{"formula": "Mg2ZnS2Se", "sg": "Cmc21", "xc": "r2SCAN", "volume [Å³/atom]": 22.7}
{"formula": "As4 Ca3 Cd2 Cu2", "sg": "P-3m1", "case": "(11-20) biaxial strain, ε = -1.5%", "xc": "LDA", "remark": "doubtful: the gap is so narrow that the bands may be crossed or inverted", "calculated band gap [eV]": 0.09}